DFT results

cubic AgTe₃ (Im-3m, cubic); r2SCAN+rVV10; B0 60 GPa
CsBiS2 (R-3m); r2SCAN+rVV10; B0 43 GPa